Computed values

An O atom (in a molecule with no bond to the surface; bonded to C; one of 2 alike) of intact adsorbed CoCp(CO)2 on hydroxyl-terminated α-Al2O3(0001) at a bridging OH coverage of 15.3 nm⁻² (adsorbed at a surface density of 0.73 × 10¹⁴ per cm²) was studied in r²SCAN ΔSCF on r²SCAN+rVV10 geometries (remark: its lab check passed, but had no case like this), where its EB(O 1s) (adsorbate-free surface E_vac = 0, calibrated to one experimental line) equals 538.33 eV, its XPS chemical shift of O 1s from the substrate component equals 4.09 eV, its initial-state contribution to the O 1s core-level shift relative to the substrate peak equals 4.00 eV and its relaxation contribution to the O 1s chemical shift with respect to the substrate peak equals 0.09 eV.

A surface O atom (bonded to Si, and to Sb of the adsorbate; 0.3 Å below the adsorbate-free surface's top heavy atom) beside the adsorbed product of the step O-Sb(NMe2)2* + H → O-Sb(NMe2)* + HNMe2 (earlier: Sb(NMe2)3 binds at O-H and loses NMe2 as HNMe2) on (101) face of alpha-cristobalite SiO2 carrying 4.9 hydroxyls per square nanometre as single silanols (adsorbed at a surface density of 0.61 × 10¹⁴ per cm²) was studied in PBEsol ΔSCF on r²SCAN+rVV10 geometries (remark: its lab check passed, but had no case like this; the product may have lower forms; less sure, as electrons probably drifted into a level that the hole pulls down), where its EB(O 1s) (adsorbate-free surface E_vac = 0, calibrated to one experimental line) equals 536.87 eV and its XPS chemical shift of O 1s from the substrate component equals -1.07 eV.

Within PBEsol ΔSCF on r²SCAN+rVV10 geometries, an O atom (bonded to C, and to Hf of the surface) of intact adsorbed EtCOOH on HfO2(-111) (monoclinic, clean surface) (adsorbed at a surface density of 0.76 × 10¹⁴ per cm²) (remark: its lab check passed, but had no case like this; at best metastable, as a reacted form is lower; a bond of the surface opens) is found to have an EB(O 1s) (adsorbate-free surface E_vac = 0, calibrated to one experimental line) of 536.52 eV and a XPS chemical shift of O 1s from the substrate component of 0.87 eV.

Within PBEsol ΔSCF on r²SCAN+rVV10 geometries, a surface O atom (bonded to H and Zn, and to Zn of the adsorbate; donating an H bond to O; 0.7 Å above the adsorbate-free surface's top heavy atom) beside the adsorbed product of the step O-ZnMe* + H2O → O-Zn(OH)* + CH4 (earlier: ZnMe2 binds at O-H and loses Me as CH4) on hydroxyl-covered wurtzite-type ZnO(0001) bearing 5.6 bridge-bonded OH groups per square nanometer (adsorbed at a surface density of 0.92 × 10¹⁴ per cm²) (remark: its lab check passed, but had no case like this; the slab has an unscreened polarization field; the slab's own field lowers the top's lines by roughly 0.2 eV against the substrate's; the product may have lower forms) is found to have an EB(O 1s) (adsorbate-free surface E_vac = 0, calibrated to one experimental line) of 534.63 eV and a XPS chemical shift of O 1s from the substrate component of 1.11 eV.